DFT results

We ran DFT (PBEsol) on silicon carbide (F-43m) (in hydrostatic tension) and found that its hydrostatic tensile stress at a mean linear strain of 0.8% is 5.07 GPa, its hydrostatic tensile stress at a mean linear strain of 2% is 11.7 GPa, its hydrostatic tensile stress at a mean linear strain of 4% is 20.6 GPa, its hydrostatic tensile stress at a mean linear strain of 6% is 27.3 GPa, its hydrostatic tensile stress at a mean linear strain of 8% is 32.1 GPa and its hydrostatic tensile stress at a mean linear strain of 10% is 35.4 GPa.